DFT results

Cs$_{2}$Rb$_{3}$KCl$_{6}$ (space group C2/m)
functional: HSE06
calculated least direct gap: 6.30 eV
calculated band gap with spin-orbit coupling: 6.26 eV

CeTh$_{3}$O$_{8}$ (space group Pm$\bar{3}$m)
functional: r2SCAN
calculated least direct gap: 2.19 eV
calculated band gap with spin-orbit coupling: 2.01 eV